Simulation summary

HSE predicts that Ba5(BO3)3(CN) (C2221) has a computed band gap of 5.12 eV.